Simulation summary

Pb₃Sn, (0001)-oriented slab, about 11 Å thick / DFT-r2SCAN / D(E) averaged from about 0.2 eV below to about 0.2 eV above EF 0.499 states/eV per atom
paraguanajuatite (bismuth triselenide), two-dimensional structure, 2 layers / r2SCAN+D3(BJ) / electron effective mass 0.12 m0
pyrite iron diselenide(001), 11.4 Å film / DFT-r2SCAN (remark: doubtful) / electron affinity χ 4.58 eV
monoclinic HfTi₃O₈ in Pm, #6, N_O defect (site 5 of 8), 1 in 16 / DFT-PBEsol / a-axis lattice constant 6.070 Å / lattice constant b 3.812 Å / unit-cell edge length c 9.086 Å / average distance from the dopant site to its 3 nearest neighbors 2.045 Å / volume change per atom 0.544 %
monoclinic SnSSe in Cm, #8, two-dimensional structure, 2 layers / optB88-vdW (remark: doubtful) / E_vac − E_VBM 6.27 eV
tetragonal LaBiScAlO₆ in I4̄, #82 / DFT-PBEsol / crystallographic density Dx 7.266 g/cm3 / mean nearest-neighbour distance 2.025 Å / a-axis lattice constant 5.481 Å / unit-cell edge length c 7.849 Å / average nearest-neighbor distance around La (CN = 8) 2.610 Å / average nearest-neighbor distance around Bi (CN = 8) 2.589 Å
Cu in Fm-3m, (001) surface, 14.3 Å film / EAM (force field) / γ_surf 1.29 J/m² [experimental value: Cu (Fm-3m): mean surface energy 1.65 J/m²]
monoclinic Sn₂Ge₆TeSSe₆ in Cm, #8 / rVV10 / crystallographic density Dx 5.164 g/cm3 / mean nearest-neighbour distance 2.628 Å / a-axis lattice constant 9.119 Å / lattice constant b 8.071 Å / unit-cell edge length c 12.26 Å / angle β between the conventional lattice vectors a and c 111.4 °
monoclinic Ga₃Al₅N₃As₅ in Cm, #8 / DFT-PBEsol / a-axis lattice constant 23.37 Å / lattice constant b 3.812 Å / unit-cell edge length c 6.635 Å
monoclinic Al₄P₃As(010) in Cm, #8, 7.8 Å film / DFT-PBEsol / γ_surf 0.92 J/m²
trigonal GeSSe in P3m1, #156, two-dimensional structure, 2 layers / PBEsol+D3(BJ) (remark: doubtful) / work function Φ 5.99 eV
rhombohedral ScGaAl₂O₆ in R3, #146 / SevenNet-0 (machine-learned potential) / cell volume per atom 10.1 Å³/atom
monoclinic TeCrO₆ in Pm, #6, two-dimensional structure, 2 layers / PBE+D3(BJ) (remark: doubtful) / theoretical energy gap 0.50 eV
wurtzite cuprous chloride(101̄0), 13.3 Å film / DFT-PBEsol / electron affinity χ 4.31 eV
B2 PtAl in Pm-3m / DFT (LDA) / D(E) averaged from about 0.2 eV below to about 0.2 eV above EF 0.341 states/eV per atom
monoclinic Na₅ReO₆ in C2/m, #12, neutral Vac_O defect (site 2 of 2), 36-atom cell, from the pure elements / SevenNet-0 (machine-learned potential) / defect formation enthalpy ΔHf 3.97 eV